Simulation summary

When a sheet of PdNb2Te6 [C2/m] (1 layer) is calculated with r2SCAN+D3(BJ), the mean nearest-neighbour distance is 2.718 Å, the separation of the outermost nuclei along the surface normal is 4.258 Å, the length of lattice vector a is 3.575 Å and the unit-cell edge length b is 20.13 Å.
We ran DFT (PBEsol) on a (110) film of Pt₃Cu (≈10-Å-thick layer, film plane {100} in the underlying cubic frame, outermost Pt exchanged for Ni) and found that its mean nearest-neighbour distance is 2.525 Å, its separation of the outermost nuclei along the surface normal is 7.298 Å and its substituent–host NN distance in the slab is 2.475 Å.
We ran DFT (PBEsol) on a (100) film of CaIrP (roughly 8 angstroms thick, using the ordered phase's crystallographic axes, outermost calcium atoms replaced by lanthanum) and found that its mean nearest-neighbour distance is 2.477 Å, its separation of the outermost nuclei along the surface normal is 7.064 Å and its substituent–host NN distance in the slab is 2.785 Å.
When a (100) film of Ir₈Rh (≈8-Å-thick layer, film plane {110} in the underlying cubic frame, outermost Ir exchanged for Co) is calculated with DFT (PBEsol), the mean nearest-neighbour distance is 2.483 Å, the separation of the outermost nuclei along the surface normal is 6.228 Å and the substituent–host NN distance in the slab is 2.444 Å.
We ran DFT (PBEsol) on Ce₂In(11-20) [P6₃/mmc, #194] (5.4 Å thin film) and found that its mean nearest-neighbour distance is 2.832 Å, its height difference between the highest and lowest nuclei in the film is 3.098 Å and its separation of the closest pair of atoms is 2.645 Å.
We ran r2SCAN meta-GGA on TaMoSi(010) [Ima2, #46] (12.0 Å thin film) and found that its mean nearest-neighbour distance is 2.532 Å, its height difference between the highest and lowest nuclei in the film is 10.49 Å and its separation of the closest pair of atoms is 2.420 Å.
We ran r2SCAN meta-GGA on the (10-10) surface of HfMoSi [P-62m] (12.1 Å film) and found that its mean nearest-neighbour distance is 2.582 Å, its height difference between the highest and lowest nuclei in the film is 10.61 Å and its separation of the closest pair of atoms is 2.479 Å.
We ran r2SCAN meta-GGA on the (100) surface of PtIn5 [I4/mcm] (7.0 Å film) and found that its mean nearest-neighbour distance is 2.827 Å, its height difference between the highest and lowest nuclei in the film is 5.490 Å and its separation of the closest pair of atoms is 2.783 Å.
We ran r2SCAN meta-GGA on La₂BiTe(110) [I4₁/amd, #141] (9.2 Å thin film) and found that its mean nearest-neighbour distance is 3.211 Å, its height difference between the highest and lowest nuclei in the film is 7.320 Å and its separation of the closest pair of atoms is 3.142 Å.
We ran r2SCAN meta-GGA on Sc₂HfIr₃(101) [P4/mmm, #123] (11.9 Å thin film) and found that its mean nearest-neighbour distance is 2.693 Å, its height difference between the highest and lowest nuclei in the film is 10.92 Å and its separation of the closest pair of atoms is 2.567 Å.
We ran r2SCAN meta-GGA on the (11-20) surface of YIr2O6 [P-31m] (10.4 Å film) (remark: not the ground state) and found that its mean nearest-neighbour distance is 1.966 Å, its height difference between the highest and lowest nuclei in the film is 9.619 Å and its separation of the closest pair of atoms is 1.832 Å.
We ran DFT (PBEsol) on a (11-20) film of TiAuAl (ca. 9 Å thick, outermost aluminum exchanged for cadmium) and found that its mean nearest-neighbour distance is 2.656 Å, its separation of the outermost nuclei along the surface normal is 7.617 Å and its substituent–host NN distance in the slab is 2.788 Å.
We ran HSE06+D3 on a sheet of AlAsSiS [P3m1, #156] (1 ML) and found that its mean nearest-neighbour distance is 2.341 Å, its separation of the outermost nuclei along the surface normal is 4.518 Å and its length of lattice vector a is 3.626 Å.
We ran r2SCAN meta-GGA on the (11-20) surface of Sc2CuGa3 [P3m1] (6.3 Å film) and found that its mean nearest-neighbour distance is 2.609 Å, its height difference between the highest and lowest nuclei in the film is 4.660 Å and its separation of the closest pair of atoms is 2.408 Å.
We ran r2SCAN meta-GGA on YSc₅S₆(010) [C2/m, #12] (16.5 Å thin film) and found that its mean nearest-neighbour distance is 2.570 Å, its height difference between the highest and lowest nuclei in the film is 15.12 Å and its separation of the closest pair of atoms is 2.461 Å.
We ran r2SCAN meta-GGA on Ti₅NbCo₆(001) [Immm, #71] (11.7 Å thin film) and found that its mean nearest-neighbour distance is 2.486 Å, its height difference between the highest and lowest nuclei in the film is 10.24 Å and its separation of the closest pair of atoms is 2.361 Å.